CdZn₃Se₂Te₂ (Pm)
functional: PBEsol
lattice constant a: 7.297 Å
lattice constant b: 4.220 Å
lattice constant c: 7.327 Å
density: 5.638 g/cm³
mean distance to the nearest neighbour: 2.511 Å
β of the conventional cell: 109.6 °